DFT results

[PBEsol on r²SCAN+rVV10 geometries] a free-standing (0001) film of 7 cation layers cut from wurtzite (P63mc) ZnO, 2×2 cell, with 2 × (OH⁻ added on the positive face and H⁺ added on the negative face), doped with 1 Be for Zn per 36 Å² cell, dopants in the outermost cation layer at the polarization's negative face (remark: the same calculation in r2SCAN+rVV10 missed its lab check): segregation energy of beryllium relative to the middle of the film, negative if favourable = -0.293 eV per Be